## tetragonal PtNi₈ (100) surface (I4/mmm, no. 139), 3.7-Å-thick slab
HSEsol results
remark: doubtful: it includes the strain energy of another functional's geometry
surface energy per unit area: 1.8 J/m^2

## cubic Ni₂As (111) surface (Fm-3m, no. 225), 6.2-Å-thick slab
HSEsol results
E_vac − E_F: 4.6 eV